1. Bi3ScSe4Te2 in No. 8: DFT (LDA) electron effective mass 0.28 mₑ
2. Nb2TiWC4 in No. 25: SevenNet-0 (machine-learned potential) ΔEf -0.3 eV/atom